First-principles data

According to HSE06 on r2SCAN geometries, a Zn atom (bonded to 4 O; 2.30 Å from the defect) at an O vacancy holding one H (charge -1; as H on metal; the missing O was bonded to 2 Ga and 1 Zn; nearest metals In at 2.0 Å, In at 2.1 Å, In at 2.4 Å, Ga at 2.8 Å and Ga at 3.5 Å) in a-InGaZnO4 (remark: such values missed their lab check; a learned potential made the glass; it may ionize in a larger cell; metals trap two of the electrons, and in HSE06 such forms are almost never as stable as charge +1) has a ⁶⁷Zn C_Q of 17.5 MHz.